Within r²SCAN, CuAlCr₄S₈ (#216) is found to have a cV(298 K) of 0.546 J/(g K).
SrLaCuTe₂Se (#63) was studied in r2SCAN+rVV10, where its rms vibrational amplitude of Cu in the a direction at 298 K equals 0.185 Å, its root mean square displacement (RMSD) of Cu along the crystallographic b axis at 298 K equals 0.128 Å, its 298 K rms displacement ⟨u_c²⟩^(1/2) of copper atoms equals 0.121 Å, its rms vibrational amplitude of Te in the a direction at 298 K equals 0.097 Å, its root mean square displacement (RMSD) of Te along the crystallographic b axis at 298 K equals 0.097 Å and its 298 K rms displacement ⟨u_c²⟩^(1/2) of tellurium atoms equals 0.110 Å.
Within r²SCAN, BaGe₇P₁₂ (#148) (at 600 K) is found to have a κL along a of 1.9 W/m·K, a lattice contribution to the b-axis thermal conductivity of 1.9 W/m·K and a lattice thermal conductivity along the c axis of 1.6 W/m·K.
Within r²SCAN, Zr4O5N2 (I4cm) is found to have an average on-site IFC (Zr) of 308 N/m, an average on-site IFC (O) of 207 N/m and an average on-site IFC (N) of 253 N/m.